ordered AgGaSe1.5S0.5 (space group C2)
functional: DFT (LDA)
formation energy referenced to the I-42d phases of AgGaS2 and AgGaSe2: 2.166 meV atom⁻¹